Calculated properties

ωB97M-V with measured sublimation enthalpies and rev-vdW-DF2's formation energy of the solid gives the reaction Ru(EtCp)2(g) + 1/2 Si2H6(g) → RuSi(s) + 2 cyclo[C(CHCH3)CHCHCHCH](g) + 5/2 H2(g) (remark: this method missed its lab check) an enthalpy change of the reaction at 298 K of 1.09 eV.
r²SCAN+rVV10 predicts that an unsupported (101) nanosheet comprising 8 cationic layers of orthorhombic Pca21-HfO₂ (polar axis c, 1×2 cell, with 3 × (F⁻ added on the positive face and O replaced by F on the negative face) per 73 Å² cell) (remark: not checked against measurements) has a mean bond length of F bound to 1 cation (at the polarization's positive face) of 1.93 Å, a mean Bader charge of F bound to 1 cation (at the polarization's positive face) of -0.72 e, an average bond length of 2-fold coordinated F at the positive polar surface of 2.20 Å, an avg. Bader charge of F (CN = 2, +P surface) of -0.76 e, an average bond length of 2-fold coordinated O at the positive polar surface of 2.00 Å and an avg. Bader charge of O (CN = 2, +P surface) of -1.25 e.
rev-vdW-DF2//r²SCAN+rVV10 predicts that an inhibitor layer of butylphosphonic acid (bound by BuPO3H2 → PC4H10O3* + ½ H2) on clean (100)-oriented TiN surface (1.78 nm² cell) (remark: r2SCAN+rVV10 missed its lab check on layers' densities and losses; its electronic state is in doubt) has a saturation coverage θ_sat (filled until no sites remain or further molecules gain over 2.0 eV less than the first) of 5.6 molecules per nm².
ωB97M-V//ωB97X-D3(BJ) predicts that the gas-phase dissociation SnCl2(NMe2)2 → SnCl2(NMe2) + NMe2 (remark: not checked against measurements) has a dissociation energy at 0 K of 2.14 eV.
rev-vdW-DF2 on r²SCAN+rVV10 geometries predicts that one Cu atom on free-standing pristine graphene, at 6% biaxial tension (remark: the same calculation in r2SCAN+rVV10 missed its lab check) has a binding energy at the most stable site, relative to the free atom (positive = bound) of 0.63 eV and an energy of the transition state for crossing the sheet, with the free atom as zero of 4.10 eV.
r²SCAN ΔSCF on r²SCAN+rVV10 geometries predicts that a surface Si atom (bonded to 3 Si, and to S of the adsorbate; 0.5 Å below the adsorbate-free surface's top heavy atom) beside intact adsorbed MeSH on bare Si(100) slab with p(2×2) dimer buckling (coverage 0.85 per nm²) (remark: its lab check passed, but had no case like this; at best metastable, as a reacted form is lower) has a Si 2p3/2 binding energy (referenced to the vacuum level of the adsorbate-free surface, calibrated to one measured line) of 104.87 eV, a ΔEB(Si 2p3/2) relative to the substrate line of 0.63 eV, a Si 2p3/2 XPS shift due to initial-state effects, measured from the substrate's own peak of 0.55 eV and a final-state term of ΔEB(Si 2p3/2) relative to the substrate peak of 0.08 eV.
r²SCAN gives an O atom (neighbours Zn at 1.94 Å (which has 4 O), In at 2.04 Å (5 O), In at 2.11 Å (6 O); 2.64 Å from the defect) at interstitial H (charge -1; as H on metal; nearest metals Ga at 1.6 Å, Ga at 2.9 Å, Ga at 3.1 Å, In at 3.2 Å and In at 3.2 Å) in amorphous oxide with a metal composition of In:Ga:Zn = 1:4:1 (remark: not checked against measurements; a learned potential made the glass; usually not the lowest form at this charge; includes a lasting rearrangement of the glass; without the cell's charged background, about 0.2 eV higher per unit of positive charge; with the core hole its sign may differ) an initial-state O 1s core-level shift (CLS) from the mean O binding energy in the defect-free film of -0.56 eV and an initial-state O 1s core-level binding energy shift relative to the same atom in the defect-free structure of -0.80 eV.
RPBE//rev-vdW-DF2 predicts that the reaction NiCl* + H* → Ni* + HCl* on Si-terminated NiSi₂(111) (remark: this method puts whole depositions too far uphill) has a reaction energy E_rxn, non-interacting separate adsorbates of 0.98 eV.
DD-RSH-CAM gives the B_Te defect in rhombohedral Sb₂Te₃ [R3̄m, No. 166] (on the 6c site with 3 Sb neighbours at a mean 3.00 Å) a nearest-neighbour B–Te distance, charge state -1 of 2.25 Å, a B off-site displacement, q = -1 of 0.44 Å, a nearest-neighbour B–Sb distance, charge state -2 of 2.26 Å, a B off-site displacement, q = -2 of 0.64 Å, a nearest-neighbour B–Sb distance, charge state -3 of 2.21 Å and a B off-site displacement, q = -3 of 0.59 Å.
r²SCAN+rVV10 gives tetrakis(ethylmethylamido)hafnium adsorbed on amorphous Si3N4 with 4.3 NH2 and 4.3 NH per nm² (2.33 nm² cell) (remark: not checked against measurements; one patch of a glass that a learned potential made; the slab has a lower form) a non-dissociative adsorption energy (negative if bound) of -1.25 eV.
PBEsol ΔSCF on r²SCAN+rVV10 geometries predicts that a C atom (in a molecule with no bond to the surface; bonded to 3 H and Si; one of 3 alike) of intact adsorbed trimethyl(pyrrolidino)silane on silanol-terminated SiO₂ (α-cristobalite, (101) face) with 4.9 single ≡Si–OH sites per nm² (coverage 0.61 per nm²) (remark: not checked against measurements) has a core-level C 1s binding-energy shift (relative to C bonded to 3 H and Si in gaseous SiMe3(NC4H8)) of -0.05 eV.
PBE0-D3(BJ)//ωB97X-D3(BJ) gives the gas-phase dissociation MoF4Cl → MoF3Cl + F (remark: not checked against measurements) a dissociation energy at 0 K of 3.77 eV.
PBEsol on HSE06 geometries gives a Si dangling bond (backed by three Si, a centre of the Pb family) with added Cl (charge 0; 0.2 Å into the Si from the interface; nearest its centre are Si at 1.0 Å, Cl at 1.0 Å and Si at 2.7 Å) in a stack of Si(001)–SiO₂ interface model 3 (remark: atoms' shifts narrowly missed their lab check; one small model of the interface) a defect-induced initial-state Si 2p CLS of a single atom at 1.0 Å from the centre of the defect of 0.68 eV, a defect-induced initial-state Si 2p CLS of a single atom at 2.7 Å from the centre of the defect of -0.06 eV, a defect-induced initial-state Si 2p binding-energy shift averaged over 2 atoms 2.9 Å from the defect center of 0.03 eV, a defect-induced initial-state O 1s CLS of a single atom at 3.1 Å from the centre of the defect of 0.00 eV, a defect-induced initial-state O 1s CLS of a single atom at 3.4 Å from the centre of the defect of -0.02 eV and a defect-induced initial-state O 1s CLS of a single atom at 3.5 Å from the centre of the defect of 0.00 eV.
HSE06 on r²SCAN geometries predicts that a Ga atom (bonded to 4 O; 3.59 Å from the defect) at an O vacancy holding one H (charge -1; as H on metal; the missing O was bonded to 3 Ga; nearest metals Ga at 1.1 Å, Ga at 1.6 Å, Ga at 2.5 Å, Ga at 3.1 Å and Ga at 3.4 Å) in Ga₂O₃ in the amorphous phase (remark: such values missed their lab check; a learned potential made the glass; metals trap two of the electrons, and in HSE06 such forms are almost never as stable as charge +1) has a ⁷¹Ga quadrupolar coupling constant C_Q of 17.1 MHz.
PBEsol predicts that La,Gd-codoped polar orthorhombic (Pca2_1) ZrO₂ with La on 3.12% and Gd on 3.12% of the cation sites and compensating vacancies on 1.56% of the O sites (stress-free, one quasi-random Zr30LaGdO63 cell, single domain, axis 1 the long one and 3 along the polarization as counted from fluorite) (remark: not checked against measurements) has a second-order elastic constant C44 of 77 GPa, a second-order elastic constant C55 of 76 GPa and a second-order elastic constant C66 of 106 GPa.
r²SCAN+rVV10 predicts that the Ge_Se defect in cadmoselite (CdSe) has a germanium Bader net charge at a total defect charge of +4 of 0.79 e, a germanium Bader net charge at a total defect charge of +2 of 0.38 e and a germanium Bader net charge at a total defect charge of 0 of -0.31 e.
LDA predicts that polar orthorhombic (Pca21) HfO2 with Mg on 3.12% of the cation sites and compensating vacancies on 1.56% of the O sites ((111) film at 0% biaxial strain, one quasi-random Hf31MgO63 cell, single domain, axis 1 the long one and 3 along the polarization as counted from fluorite) (remark: not checked against measurements) has a second-order elastic constant C11 of 408 GPa, a second-order elastic constant C22 of 404 GPa, a second-order elastic constant C33 of 399 GPa, a second-order elastic constant C23 of 137 GPa, a second-order elastic constant C13 of 130 GPa and a second-order elastic constant C12 of 162 GPa.
rev-vdW-DF2//r²SCAN+rVV10 predicts that the etch step (*Ge)2(*GeH)GeH + HBr(g) → (*Ge)2GeHBr + *GeH2 (HBr breaking the Ge-Ge dimer bond) on H-Ge(100) surface (2×1, 1 H on each dimer atom) (1.28 nm² cell) (remark: r2SCAN+rVV10 missed its lab check on barriers; a lower path may exist) has an E_act (adsorbed reactants → TS) of 1.05 eV, a barrier height relative to the separated reactants of 0.88 eV, a reverse barrier of 1.57 eV and an overall activation barrier ΔE‡ (largest uphill difference between any state and a subsequent one) of 1.05 eV.
harmonic transition-state theory on RPBE//rev-vdW-DF2 gives cyclo[CCCH(O)CHCHCH]* → CCHCHCHCH(C)O* on Ru(101̄1) a 200 °C forward rate constant, log10(k/s⁻¹) of 3.4, a 300 °C forward rate constant, log10(k/s⁻¹) of 5.1, a 400 °C forward rate constant, log10(k/s⁻¹) of 6.3 and a decadic logarithm of the backward rate coefficient in s⁻¹ at 300 °C of 1.3.
transition-state theory on optB88-vdW//r²SCAN+rVV10 gives the reaction O-H* + butanal → O-(butanal·H)* on amorphous TiO₂ film surface with an areal OH density of 4.1/nm² (1.46 nm² cell, gas at 10 Pa) (remark: r2SCAN+rVV10 missed its lab check on sticking probabilities; one patch of a glass that a learned potential made; the product can fall back, so it assumes a further step that takes 1 s) a log10 of the net turnover frequency in s⁻¹ at 150 °C, neglecting competing reactions of -5.5, a log10 of the net turnover frequency in s⁻¹ at 250 °C, neglecting competing reactions of -7.0, a log10 of the net turnover frequency in s⁻¹ at 350 °C, neglecting competing reactions of -8.1 and a log10 of the net turnover frequency in s⁻¹ at 450 °C, neglecting competing reactions of -9.0.
PBE0-D3(BJ)//ωB97X-D3(BJ) predicts that gaseous Ir(OH) (name: hydroxoiridium) (remark: not checked against measurements) has an adiabatic ionization energy of 8.64 eV.
r²SCAN+rVV10 gives the removal of one surface atom as Cu(g) on Cu(100) surface carrying 3.9 adsorbed iodine atoms per nm², with no termination before adsorption (1.01 nm² cell) (remark: not checked against measurements; an upper bound) an energy required for removal at the least strongly held site found, any ligands being taken from the surface of 4.65 eV.
ωB97M-V/SMD//B3LYP-D4 gives the cleavage of the Ge–Ge bond in GeH₂(GeH₃)-GeH₃ (Ge cluster model) by F⁻ in aqueous solution (3 further explicit waters, etchant at 1 mol/L, direct path with no adduct) (remark: this method missed its lab check; the change with temperature is unreliable; ωB97M-V's barriers for Ge and SiGe are far above those from measured etch rates) a ΔG‡(80 °C, largest rise from reactants or any earlier minimum) of 168.9 kJ mol⁻¹ and a log10 k (Eyring, per bond, k in s⁻¹, 80 °C, 1 M etchant) of -12.1.
r²SCAN predicts that an In atom (bonded to 6 O; 3.97 Å from the defect) at an O vacancy holding one H (charge +1; as H on metal; the missing O was bonded to 3 In and 1 Zn; nearest metals Zn at 1.9 Å, In at 2.2 Å, In at 2.3 Å, In at 2.7 Å and Zn at 3.6 Å) in amorphous oxide with a metal composition of In:Ga:Zn = 1:1:2 (remark: such values missed their lab check, which had only other elements; a learned potential made the glass; includes a lasting rearrangement of the glass) has a ¹¹⁵In nuclear quadrupole coupling constant (C_Q) of -136 MHz and a quadrupolar asymmetry of 0.50.